{"compound": "ZnRh2Ti2", "space_group": "Immm", "method": "r2SCAN meta-GGA", "atomic volume [Å³/atom]": 15.4}
{"compound": "Sn3Au2Sr3", "space_group": "Cmcm", "method": "r2SCAN meta-GGA", "atomic volume [Å³/atom]": 28.4}